| compound | system | theory | remark | log10 of the reactive uptake coefficient at 300 °C, excluding site blocking by the layer |
|---|---|---|---|---|
| loss of one H atom from adsorbed CH3CH(CH3)OH to the Ru(0001) surface, leaving CH3CH(CH3)O* and H*, at a CH3 precoverage of 5.9 per nm² | surface cell area 1.02 nm² | harmonic transition-state theory on RPBE//rev-vdW-DF2 | any barrier to entering the layer is left out; may be too fast, as any rise to the separated fragments isn't counted | -12.4 |
| reaction HCOOH* → HCO* + OH* on Rh(211) precovered with 1.7 acac per nm² | 1.78 nm² cell, acac: acetylacetonate | harmonic transition-state theory on r2SCAN+rVV10//rev-vdW-DF2 | the same calculation in rev-vdW-DF2 missed its lab check on clean surfaces' barriers; any barrier to entering the layer is left out; the slab's lower magnetic state isn't used | 0.0 |